Computed values

* clean Ru(0001) versus NH₂/NH₃-terminated AlN(0001) (3:1 ratio, all topmost Al atoms capped), initial uptake of tricarbonyl(trimethylenemethane)ruthenium after the inhibitor bis(dimethylamino)dimethylsilane (100 Pa; a layer with a one-molecule gap in each cell wherever it stays), precursor at 10 Pa: transition-state theory on optB88-vdW//r2SCAN+rVV10 (no better than guessing on published processes) (remark: r2SCAN+rVV10 missed its lab check on sticking probabilities; first steps on ideal surfaces, not a film's selectivity; this approach missed its lab check on selectivity; uptake on AlN may be too low; uptake on Ru(0001) may be too high) decadic logarithm of the uptake rate ratio r(Ru(0001))/r(AlN) at 150 °C 16.9, decadic logarithm of the uptake rate ratio r(Ru(0001))/r(AlN) at 250 °C 14.4, decadic logarithm of the uptake rate ratio r(Ru(0001))/r(AlN) at 350 °C 12.6